Q: What does ωB97M-V/SMD//B3LYP-D4 give for the fourth intermediate in the aqueous cleavage of the Si-N bond of SiF3-NHSiH3 (a cluster model of silicon nitride) by F⁻ (6 further explicit waters, etchant at 1 mol/L, associative path; at this point: adduct)?
A: The Si-N Wiberg bond order (bond to the leaving group) is 0.40, the intrinsic atomic orbital charge on the central Si is 1.96 e, the intrinsic atomic orbital charge on the leaving N is -0.93 e and the Si-O Wiberg bond order (new bond) is 0.57.

Task: estimate the ωB97M-V/SMD//B3LYP-D4 result for the first saddle point on the pathway for aqueous-phase Si–N cleavage by NH3 in a Si(NH2)3–NH2 cluster representing silicon nitride (3 further explicit waters, etchant at 1 mol/L, associative path; at this point: Si-N forms).
Answer: Si-N Wiberg bond order (bond to the leaving group) 0.74, intrinsic atomic orbital charge on the central Si 1.71 e, intrinsic atomic orbital charge on the leaving N -1.00 e and Si-N Wiberg bond order (forming bond) 0.18